First-principles data

## 4H-SiC (P63mc), N on C's site next to interstitial O, 4H polytype, charge +1, Cs symmetry, atom: the defect's O, with 1 C and 1 Si as neighbours
r2SCAN results
valence angle ∠(C–O–Si): 132 degrees